We ran DFT (PBE) on a (112̄0) slab of rubidium hexafluorostannate(IV) in P3̄m1, #164 (d_slab = 9.3 Å) and found that its average nearest-neighbor distance is 2.184 Å, its film thickness (nucleus to nucleus) is 8.871 Å and its min. internuclear distance is 1.960 Å.

We ran DFT (PBEsol) on the LaIn₃ (111) surface in Pm3̄m, #221 (d_slab = 8.1 Å) and found that its average nearest-neighbor distance is 3.202 Å, its film thickness (nucleus to nucleus) is 5.386 Å and its min. internuclear distance is 3.121 Å.

When a two-dimensional crystal of 2H-niobium(IV) sulfide in P6₃/mmc, #194 (4 ML) is calculated with PBE+D3(BJ), the average nearest-neighbor distance is 2.467 Å, the separation of the outermost nuclei along the surface normal is 21.09 Å and the average spacing between neighboring layers is 5.984 Å.

We ran DFT (PBE) on the (110) surface of TiNbRu2 in P4/mmm (8.7 Å film) and found that its average nearest-neighbor distance is 2.632 Å, its film thickness (nucleus to nucleus) is 6.819 Å and its min. internuclear distance is 2.558 Å.

We ran DFT (PBEsol) on the Ta₃CN₂ (010) surface in Imm2, #44 (d_slab = 4.5 Å) and found that its average nearest-neighbor distance is 2.006 Å, its film thickness (nucleus to nucleus) is 3.543 Å and its min. internuclear distance is 1.985 Å.

We ran DFT (PBE) on the chromium monosilicide (112̄0) surface in P6₃/mmc, #194 (d_slab = 4.2 Å) and found that its average nearest-neighbor distance is 2.336 Å, its film thickness (nucleus to nucleus) is 2.421 Å and its min. internuclear distance is 2.336 Å.

We ran DFT (PBE) on the RbCuTe (100) surface in P4/nmm, #129 (d_slab = 11.8 Å) and found that its average nearest-neighbor distance is 2.885 Å, its film thickness (nucleus to nucleus) is 10.07 Å and its min. internuclear distance is 2.601 Å.

When the IrNiSi₂ (110) surface in Pmm2, #25 (d_slab = 4.5 Å) is calculated with DFT (PBEsol), the average nearest-neighbor distance is 2.330 Å, the film thickness (nucleus to nucleus) is 2.493 Å and the min. internuclear distance is 2.295 Å.